Computed values

Task: estimate the r2SCAN on HSE06 geometries result for the Si_{Al}–S_{N} pair in 2H-aluminum nitride (charge +1, spin 1/2, about Cs symmetry, nucleus: N with 1 Si at 1.78 Å and 3 Al at 1.93 Å, 1.78 Å from the atom with the most spin) (remark: in a test radical the isotropic part was over 25% off the all-electron value).
Answer: isotropic hyperfine parameter A_iso of ¹⁴N 29.0 MHz and dipolar hyperfine coupling T of ¹⁴N (A∥ = A_iso + 2T) 1.99 MHz